First-principles data

When cubic Ag2 Au1 Ge1 [F4̄3m, cubic] is calculated with r²SCAN, the unscreened plasma frequency is 5.75 eV, the r.m.s. Fermi speed is 10.8 ×10⁵ m/s and the product of electrical resistivity ρ and carrier mean free path λ is 16.3 ×10⁻¹⁶ Ω m².
We ran r²SCAN on tetragonal B2 Fe5 Si1 [I4/mcm, tetragonal] and found that its unscreened plasma frequency is 3.89 eV, its r.m.s. Fermi speed is 3.35 ×10⁵ m/s, its product of electrical resistivity ρ and carrier mean free path λ is 13.0 ×10⁻¹⁶ Ω m², its smallest intraband plasma frequency is 3.81 eV, its highest plasma frequency ωp in any direction is 4.04 eV and its ρλ product along the best axis is 11.4 ×10⁻¹⁶ Ω m².
We ran r²SCAN on rhombohedral Ag1 Al2 Mg1 Y4 [R3̄m, rhombohedral] and found that its unscreened plasma frequency is 2.69 eV, its r.m.s. Fermi speed is 2.98 ×10⁵ m/s, its product of electrical resistivity ρ and carrier mean free path λ is 22.4 ×10⁻¹⁶ Ω m², its smallest intraband plasma frequency is 2.65 eV, its highest plasma frequency ωp in any direction is 2.79 eV and its ρλ product along the best axis is 22.1 ×10⁻¹⁶ Ω m².
When trigonal Al12 Cu7 La2 [P3̄, trigonal] is calculated with r²SCAN, the unscreened plasma frequency is 3.98 eV, the r.m.s. Fermi speed is 5.74 ×10⁵ m/s, the product of electrical resistivity ρ and carrier mean free path λ is 19.5 ×10⁻¹⁶ Ω m², the smallest intraband plasma frequency is 3.26 eV, the highest plasma frequency ωp in any direction is 5.11 eV and the ρλ product along the best axis is 12.7 ×10⁻¹⁶ Ω m².
We ran r²SCAN on tetragonal As4 La2 Mg1 Rh3 [P4̄m2, tetragonal] and found that its unscreened plasma frequency is 3.77 eV, its r.m.s. Fermi speed is 5.33 ×10⁵ m/s, its product of electrical resistivity ρ and carrier mean free path λ is 19.6 ×10⁻¹⁶ Ω m², its smallest intraband plasma frequency is 2.60 eV, its highest plasma frequency ωp in any direction is 4.24 eV and its ρλ product along the best axis is 16.2 ×10⁻¹⁶ Ω m².
When tetragonal Au4 Mg2 Rh1 [I4/mmm, tetragonal] is calculated with r²SCAN, the unscreened plasma frequency is 4.77 eV, the r.m.s. Fermi speed is 7.01 ×10⁵ m/s, the product of electrical resistivity ρ and carrier mean free path λ is 16.1 ×10⁻¹⁶ Ω m², the smallest intraband plasma frequency is 3.75 eV, the highest plasma frequency ωp in any direction is 5.21 eV and the ρλ product along the best axis is 14.1 ×10⁻¹⁶ Ω m².
We ran r²SCAN on orthorhombic Mg1 Si2 Sr1 [Pnma, orthorhombic] and found that its unscreened plasma frequency is 2.28 eV, its r.m.s. Fermi speed is 3.90 ×10⁵ m/s, its product of electrical resistivity ρ and carrier mean free path λ is 39.8 ×10⁻¹⁶ Ω m², its smallest intraband plasma frequency is 1.78 eV, its highest plasma frequency ωp in any direction is 2.89 eV and its ρλ product along the best axis is 25.6 ×10⁻¹⁶ Ω m².
When monoclinic Ge1 Sn2 Y4 [C2/m, monoclinic] is calculated with r²SCAN, the unscreened plasma frequency is 2.14 eV, the r.m.s. Fermi speed is 3.17 ×10⁵ m/s, the product of electrical resistivity ρ and carrier mean free path λ is 40.1 ×10⁻¹⁶ Ω m², the smallest intraband plasma frequency is 1.73 eV, the highest plasma frequency ωp in any direction is 2.64 eV and the ρλ product along the best axis is 30.1 ×10⁻¹⁶ Ω m².
When monoclinic Al11 Zn18 [Cm, monoclinic] is calculated with r²SCAN, the unscreened plasma frequency is 5.43 eV, the r.m.s. Fermi speed is 7.97 ×10⁵ m/s, the product of electrical resistivity ρ and carrier mean free path λ is 14.8 ×10⁻¹⁶ Ω m², the smallest intraband plasma frequency is 5.02 eV, the highest plasma frequency ωp in any direction is 5.67 eV and the ρλ product along the best axis is 14.0 ×10⁻¹⁶ Ω m².
We ran r²SCAN on tetragonal Ag1 Au4 La2 Si3 [P4̄m2, tetragonal] and found that its unscreened plasma frequency is 4.15 eV, its r.m.s. Fermi speed is 5.10 ×10⁵ m/s, its product of electrical resistivity ρ and carrier mean free path λ is 18.6 ×10⁻¹⁶ Ω m², its smallest intraband plasma frequency is 3.51 eV, its highest plasma frequency ωp in any direction is 4.44 eV and its ρλ product along the best axis is 16.4 ×10⁻¹⁶ Ω m².
We ran r²SCAN on hexagonal Co1 Ge1 Ti1 [P6̄2m, hexagonal] and found that its unscreened plasma frequency is 1.86 eV, its r.m.s. Fermi speed is 2.33 ×10⁵ m/s, its product of electrical resistivity ρ and carrier mean free path λ is 36.0 ×10⁻¹⁶ Ω m², its smallest intraband plasma frequency is 0.70 eV, its highest plasma frequency ωp in any direction is 3.06 eV and its ρλ product along the best axis is 13.9 ×10⁻¹⁶ Ω m².
When tetragonal Au1 Co1 Mg2 N1 [P4/mmm, tetragonal] is calculated with r²SCAN, the unscreened plasma frequency is 4.45 eV, the r.m.s. Fermi speed is 6.61 ×10⁵ m/s, the product of electrical resistivity ρ and carrier mean free path λ is 17.1 ×10⁻¹⁶ Ω m², the smallest intraband plasma frequency is 2.54 eV, the highest plasma frequency ωp in any direction is 6.81 eV and the ρλ product along the best axis is 7.74 ×10⁻¹⁶ Ω m².
We ran r²SCAN on monoclinic Pd8 Se2 Te1 [C2/m, monoclinic] and found that its unscreened plasma frequency is 3.31 eV, its r.m.s. Fermi speed is 3.59 ×10⁵ m/s, its product of electrical resistivity ρ and carrier mean free path λ is 17.4 ×10⁻¹⁶ Ω m², its smallest intraband plasma frequency is 3.00 eV, its highest plasma frequency ωp in any direction is 3.77 eV and its ρλ product along the best axis is 14.6 ×10⁻¹⁶ Ω m².
We ran r²SCAN on cubic Ir1 Rh1 Ti2 [Fm3̄m, cubic] and found that its unscreened plasma frequency is 4.19 eV, its r.m.s. Fermi speed is 3.37 ×10⁵ m/s and its product of electrical resistivity ρ and carrier mean free path λ is 10.4 ×10⁻¹⁶ Ω m².
We ran r²SCAN on orthorhombic S4 Sc2 Y1 [Cmcm, orthorhombic] and found that its unscreened plasma frequency is 2.29 eV, its r.m.s. Fermi speed is 3.16 ×10⁵ m/s, its product of electrical resistivity ρ and carrier mean free path λ is 36.4 ×10⁻¹⁶ Ω m², its smallest intraband plasma frequency is 1.47 eV, its highest plasma frequency ωp in any direction is 3.37 eV and its ρλ product along the best axis is 19.2 ×10⁻¹⁶ Ω m².
We ran r²SCAN on monoclinic Al3 Ca2 Pd2 [C2/m, monoclinic] and found that its unscreened plasma frequency is 4.32 eV, its r.m.s. Fermi speed is 6.34 ×10⁵ m/s, its product of electrical resistivity ρ and carrier mean free path λ is 18.4 ×10⁻¹⁶ Ω m², its smallest intraband plasma frequency is 3.32 eV, its highest plasma frequency ωp in any direction is 5.27 eV and its ρλ product along the best axis is 14.9 ×10⁻¹⁶ Ω m².
We ran r²SCAN on tetragonal Bi1 Pt2 Y2 [P4/mbm, tetragonal] and found that its unscreened plasma frequency is 4.72 eV, its r.m.s. Fermi speed is 6.51 ×10⁵ m/s, its product of electrical resistivity ρ and carrier mean free path λ is 15.8 ×10⁻¹⁶ Ω m², its smallest intraband plasma frequency is 3.66 eV, its highest plasma frequency ωp in any direction is 6.34 eV and its ρλ product along the best axis is 9.76 ×10⁻¹⁶ Ω m².
We ran r²SCAN on tetragonal Pt6 Ta1 Zn1 [P4/mmm, tetragonal] and found that its unscreened plasma frequency is 3.43 eV, its r.m.s. Fermi speed is 3.75 ×10⁵ m/s, its product of electrical resistivity ρ and carrier mean free path λ is 17.8 ×10⁻¹⁶ Ω m², its smallest intraband plasma frequency is 3.32 eV, its highest plasma frequency ωp in any direction is 3.48 eV and its ρλ product along the best axis is 17.4 ×10⁻¹⁶ Ω m².
When orthorhombic Mg1 Ni10 Sc1 [Pmmm, orthorhombic] is calculated with r²SCAN, the unscreened plasma frequency is 4.33 eV, the r.m.s. Fermi speed is 3.36 ×10⁵ m/s, the product of electrical resistivity ρ and carrier mean free path λ is 10.3 ×10⁻¹⁶ Ω m², the smallest intraband plasma frequency is 4.05 eV, the highest plasma frequency ωp in any direction is 4.59 eV and the ρλ product along the best axis is 8.34 ×10⁻¹⁶ Ω m².
We ran r²SCAN on orthorhombic Ag1 Si3 Sr2 [Fddd, orthorhombic] and found that its unscreened plasma frequency is 1.15 eV, its r.m.s. Fermi speed is 2.57 ×10⁵ m/s, its product of electrical resistivity ρ and carrier mean free path λ is 102 ×10⁻¹⁶ Ω m², its smallest intraband plasma frequency is 0.78 eV, its highest plasma frequency ωp in any direction is 1.32 eV and its ρλ product along the best axis is 79.6 ×10⁻¹⁶ Ω m².
We ran r²SCAN on Ti2Rh2Zn3 [C2/m] and found that its unscreened plasma frequency is 2.86 eV, its r.m.s. Fermi speed is 3.39 ×10⁵ m/s, its product of electrical resistivity ρ and carrier mean free path λ is 21.9 ×10⁻¹⁶ Ω m², its smallest intraband plasma frequency is 2.75 eV, its highest plasma frequency ωp in any direction is 3.05 eV and its ρλ product along the best axis is 20.0 ×10⁻¹⁶ Ω m².
We ran r²SCAN on tetragonal La1 Mg1 Sn2 [P4/mmm, tetragonal] and found that its unscreened plasma frequency is 6.14 eV, its r.m.s. Fermi speed is 8.63 ×10⁵ m/s, its product of electrical resistivity ρ and carrier mean free path λ is 12.2 ×10⁻¹⁶ Ω m², its smallest intraband plasma frequency is 5.24 eV, its highest plasma frequency ωp in any direction is 6.54 eV and its ρλ product along the best axis is 11.0 ×10⁻¹⁶ Ω m².
When orthorhombic Al3 Ir2 Ni1 Sc2 Ti1 [Amm2, orthorhombic] is calculated with r²SCAN, the unscreened plasma frequency is 2.86 eV, the r.m.s. Fermi speed is 3.13 ×10⁵ m/s, the product of electrical resistivity ρ and carrier mean free path λ is 21.0 ×10⁻¹⁶ Ω m², the smallest intraband plasma frequency is 2.53 eV, the highest plasma frequency ωp in any direction is 3.41 eV and the ρλ product along the best axis is 17.1 ×10⁻¹⁶ Ω m².
When Mg3Pt3Al [Cmmm] is calculated with r²SCAN, the unscreened plasma frequency is 5.49 eV, the r.m.s. Fermi speed is 7.96 ×10⁵ m/s, the product of electrical resistivity ρ and carrier mean free path λ is 14.2 ×10⁻¹⁶ Ω m², the smallest intraband plasma frequency is 4.23 eV, the highest plasma frequency ωp in any direction is 6.53 eV and the ρλ product along the best axis is 10.6 ×10⁻¹⁶ Ω m².
When monoclinic S8 Sc3 Y4 [C2/m, monoclinic] is calculated with r²SCAN, the unscreened plasma frequency is 4.18 eV, the r.m.s. Fermi speed is 6.10 ×10⁵ m/s, the product of electrical resistivity ρ and carrier mean free path λ is 18.4 ×10⁻¹⁶ Ω m², the smallest intraband plasma frequency is 4.09 eV, the highest plasma frequency ωp in any direction is 4.26 eV and the ρλ product along the best axis is 17.8 ×10⁻¹⁶ Ω m².
When CrV2Te4 [Cm] is calculated with r²SCAN, the unscreened plasma frequency is 1.54 eV, the r.m.s. Fermi speed is 2.59 ×10⁵ m/s, the product of electrical resistivity ρ and carrier mean free path λ is 60.3 ×10⁻¹⁶ Ω m², the smallest intraband plasma frequency is 1.05 eV, the highest plasma frequency ωp in any direction is 1.98 eV and the ρλ product along the best axis is 31.4 ×10⁻¹⁶ Ω m².
When orthorhombic Mo6 Nb1 V5 [Immm, orthorhombic] is calculated with r²SCAN, the unscreened plasma frequency is 7.00 eV, the r.m.s. Fermi speed is 6.79 ×10⁵ m/s, the product of electrical resistivity ρ and carrier mean free path λ is 7.22 ×10⁻¹⁶ Ω m², the smallest intraband plasma frequency is 6.31 eV, the highest plasma frequency ωp in any direction is 7.65 eV and the ρλ product along the best axis is 6.14 ×10⁻¹⁶ Ω m².
We ran r²SCAN on tetragonal Al2 Mg1 Rh4 Sc1 [P4/mmm, tetragonal] and found that its unscreened plasma frequency is 4.29 eV, its r.m.s. Fermi speed is 6.89 ×10⁵ m/s, its product of electrical resistivity ρ and carrier mean free path λ is 19.9 ×10⁻¹⁶ Ω m², its smallest intraband plasma frequency is 4.19 eV, its highest plasma frequency ωp in any direction is 4.50 eV and its ρλ product along the best axis is 18.4 ×10⁻¹⁶ Ω m².
When orthorhombic Sc1 Sn2 Y3 [Ibam, orthorhombic] is calculated with r²SCAN, the unscreened plasma frequency is 1.80 eV, the r.m.s. Fermi speed is 2.36 ×10⁵ m/s, the product of electrical resistivity ρ and carrier mean free path λ is 38.7 ×10⁻¹⁶ Ω m², the smallest intraband plasma frequency is 1.70 eV, the highest plasma frequency ωp in any direction is 1.92 eV and the ρλ product along the best axis is 34.3 ×10⁻¹⁶ Ω m².
When ZrNbGa6 [P4/mmm] is calculated with r²SCAN, the unscreened plasma frequency is 3.39 eV, the r.m.s. Fermi speed is 6.55 ×10⁵ m/s, the product of electrical resistivity ρ and carrier mean free path λ is 28.9 ×10⁻¹⁶ Ω m², the smallest intraband plasma frequency is 3.08 eV, the highest plasma frequency ωp in any direction is 3.54 eV and the ρλ product along the best axis is 26.5 ×10⁻¹⁶ Ω m².
We ran r²SCAN on trigonal ordered Hf₀.₂₅Ti₀.₇₅As₀.₅P₀.₅ [P3m1, trigonal] and found that its unscreened plasma frequency is 2.49 eV, its r.m.s. Fermi speed is 3.31 ×10⁵ m/s, its product of electrical resistivity ρ and carrier mean free path λ is 28.9 ×10⁻¹⁶ Ω m², its smallest intraband plasma frequency is 1.90 eV, its highest plasma frequency ωp in any direction is 2.74 eV and its ρλ product along the best axis is 25.0 ×10⁻¹⁶ Ω m².
We ran r²SCAN on rhombohedral Cu8 Mg3 Y1 [R3m, rhombohedral] and found that its unscreened plasma frequency is 4.31 eV, its r.m.s. Fermi speed is 4.50 ×10⁵ m/s, its product of electrical resistivity ρ and carrier mean free path λ is 14.1 ×10⁻¹⁶ Ω m², its smallest intraband plasma frequency is 3.87 eV, its highest plasma frequency ωp in any direction is 5.07 eV and its ρλ product along the best axis is 11.3 ×10⁻¹⁶ Ω m².